Calculated properties

The (010) surface plane of monoclinic Ag₄SiSe₄ (Cm, #8) (17.6 Å film) was studied in DFT-r2SCAN, where its E_vac − E_CBM equals 5.29 eV.